[rev-vdW-DF2] AlMe2Cl adsorbed on bare Au(111), coverage 0.86 per nm², intact (remark: the real surface's reconstruction is left out): d_min(Al_ads-Au_surf) = 2.81 Å